Simulation summary

Within PBEsol, Mg$_{5}$In$_{2}$ (C2/m) (+3% isotropic strain within the (100) plane) is found to have a lattice constant a of 15.55 Å, a lattice constant b of 6.336 Å, a lattice constant c of 7.566 Å, a density of 3.561 g/cm³, a mean distance to the nearest neighbour of 2.978 Å and a shortest distance from Mg to its first shell of neighbours of 2.962 Å.

Within PBEsol, CdZnTe$_{2}$ (Pmm2) (+1% isotropic strain within the (001) plane) is found to have a computed smallest direct gap of 0.746 eV.

Within LDA, SnPt3SSe7 (P3m1) (remark: doubtful: it includes the strain energy of another functional's geometry) is found to have a formation energy of -0.4 eV/atom.

α-Si3N4 (P31c) (-1.6% biaxial strain in the (0001) plane) was studied in PBEsol, where its lattice constant a equals 7.647 Å, its lattice constant c equals 5.689 Å, its density equals 3.235 g/cm³, its mean distance to the nearest neighbour equals 1.720 Å, its shortest distance from Si to its first shell of neighbours equals 1.714 Å and its longest distance from Si to its first shell of neighbours equals 1.745 Å. When unstrained Si3N4 (α, P31c) is measured, a = 7.75, c = 5.62 Å and the density is 3.192 g/cm³ (polycrystal).

Within PBE, Ru$_{4}$GeSi (P-6m2) is found to have a magnetic moment of 0.1 μB/atom.

HgMgSe$_{2}$ (P6$_{3}$mc) was studied in SevenNet-l3i5 (machine-learned potential), where its volume equals 29 Å³/atom.

Within GFN1-xTB (tight binding), Al$_{2}$PAs (R-3m) (-1% isotropic strain within the (0001) plane) is found to have an energy relative to the unstrained cell of 1.307 meV/atom and a mean in-plane stress, positive in tension of -1.257 GPa.

ZnMgBr$_{2}$I$_{2}$ (Pmm2) was studied in PBE+D3(BJ), where its volume equals 33 Å³/atom.

In$_{6}$AlAs$_{7}$ (Cm) (uniaxially strained by -0.8% along [100]) was studied in PBEsol+D3 (remark: doubtful: the gap is so narrow that the bands may be crossed or inverted), where its computed smallest direct gap equals 0.030 eV.

Within GFN1-xTB (tight binding), graphite (C) (P63/mmc) (-1% biaxial strain in the (0001) plane) (remark: without LO-TO splitting) is found to have a highest zone-center phonon of 1569 cm-1. In experiments on unstrained C (graphite, P63/mmc), the highest zone-centre phonon is 1588 cm⁻¹ (E2u intralayer mode, IR active, infrared reflectance).

Cu$_{2}$Ag$_{5}$In$_{3}$ (Pm) (+3% equibiaxial strain in (001), other strain components zero) was studied in r2SCAN, where its density of states within about 0.2 eV of the Fermi level equals 0.324 states/eV per atom.

Within MACE-MPA-0 (machine-learned potential), HfWMo2N4 (P3m1) is found to have a bulk modulus of 341 GPa.

K$_{2}$SrC$_{2}$O$_{6}$ (R-3m) was studied in PBEsol, where its bulk modulus equals 47 GPa.

rutile SnO$_{2}$ was studied in PBEsol, where its computed band gap equals 0.3 eV. As measured, it has a band gap of 3.5 eV (n-type electrode).

ScSi2NbO8 (I-4m2) was studied in RPBE, where its electron effective mass equals 2.02 m_e.

Within PET-OMat-S (machine-learned potential), RbB2C6 (Amm2) is found to have a lowest optical phonon at the zone centre (negative if imaginary) of -74.05 cm⁻¹.